DFT results

r2SCAN meta-GGA predicts that MoCoB (Pnma) has an unscreened plasma frequency of 1.9 eV, a root mean square electron velocity on the Fermi surface of 0.26 ×10⁶ m/s, a logarithmic average phonon frequency ω_log of 31 meV, an Allen–Dynes root-mean-square phonon frequency ω2 of 37 meV, a λ⟨ω²⟩ of 160 meV² and a λ-weighted median phonon energy of 29 meV.

PBEsol with spin–orbit coupling gives Lu3SnC (Pm-3m) an unscreened plasma frequency of 3.3 eV, a root mean square electron velocity on the Fermi surface of 0.47 ×10⁶ m/s, a logarithmic average phonon frequency ω_log of 15 meV, an Allen–Dynes root-mean-square phonon frequency ω2 of 26 meV, a λ⟨ω²⟩ of 160 meV² and a λ-weighted median phonon energy of 13 meV.

r2SCAN meta-GGA gives Hf3C2N (P-3m1) an unscreened plasma frequency of 5.5 eV, a root mean square electron velocity on the Fermi surface of 0.98 ×10⁶ m/s, a Fermi-level density of states g(EF) summed over spin of 0.15 per eV per atom, an electron–phonon coupling constant λ of 0.29, a transport electron-phonon coupling constant of 0.34 and a median phonon energy weighted by α_tr²F(ω)/ω of 26 meV.

r2SCAN meta-GGA predicts that LaY2Ni4Al2 (C2/m) has an unscreened plasma frequency of 3.1 eV, a root mean square electron velocity on the Fermi surface of 0.31 ×10⁶ m/s, a Fermi-level density of states g(EF) summed over spin of 0.70 per eV per atom, an electron–phonon coupling constant λ of 0.41, a transport electron-phonon coupling constant of 0.43 and a median phonon energy weighted by α_tr²F(ω)/ω of 15 meV.

r2SCAN meta-GGA predicts that BaAu5 (P6/mmm) has an unscreened plasma frequency of 5.6 eV, a root mean square electron velocity on the Fermi surface of 0.73 ×10⁶ m/s, a Fermi-level density of states g(EF) summed over spin of 0.50 per eV per atom, an electron–phonon coupling constant λ of 0.71, a transport electron-phonon coupling constant of 0.74 and a median phonon energy weighted by α_tr²F(ω)/ω of 5.8 meV.

r2SCAN meta-GGA gives YRuSi (Pnma) an a-axis plasma energy of 2.0 eV, a Drude plasma frequency along b of 3.7 eV and a Drude plasma energy ħω_p in the c direction of 2.9 eV.

r2SCAN meta-GGA predicts that ScRuSi (P-62m) has an unscreened plasma frequency of 2.4 eV, a root mean square electron velocity on the Fermi surface of 0.43 ×10⁶ m/s, a Fermi-level density of states g(EF) summed over spin of 0.19 per eV per atom, an electron–phonon coupling constant λ of 0.35, a transport electron-phonon coupling constant of 0.50 and a median phonon energy weighted by α_tr²F(ω)/ω of 26 meV.

r2SCAN meta-GGA gives YNi2P2 (I4/mmm) an unscreened plasma frequency of 4.2 eV, a root mean square electron velocity on the Fermi surface of 0.54 ×10⁶ m/s, a logarithmic average phonon frequency ω_log of 22 meV, an Allen–Dynes root-mean-square phonon frequency ω2 of 27 meV, a λ⟨ω²⟩ of 200 meV² and a λ-weighted median phonon energy of 19 meV.